{"compound": "clean (001)-oriented monoclinic ZrO2 surface", "system": "surface Zr atom (bonded to 4 O, and to O of the adsorbate; 0.8 Å below the adsorbate-free surface's top heavy atom) beside reacted EtOH (split into C2H5O (on Zr) and H (on O)), adsorbate coverage of 0.93 per nm²", "method": "r²SCAN+rVV10", "remark": "the surface is metastable, as it has a lower form; other products may be lower", "shortest bond length Zr-O [Å]": 1.94, "longest bond length Zr-O [Å]": 2.28, "bond length Zr-O (to the adsorbate) [Å]": 1.97}